ZrWSi (Pnma) by r²SCAN → zz component of the Zr electric-field-gradient tensor in its principal axis system 2.92 ×10²¹ V/m², asymmetry parameter η of the Zr EFG tensor 0.23, magnitude of the Zr quadrupole coupling constant 12.4 MHz, Zr NQR frequency ν_NQR (highest line) 3.69 MHz, zz component of the W electric-field-gradient tensor in its principal axis system -18.6 ×10²¹ V/m², asymmetry parameter η of the W EFG tensor 0.77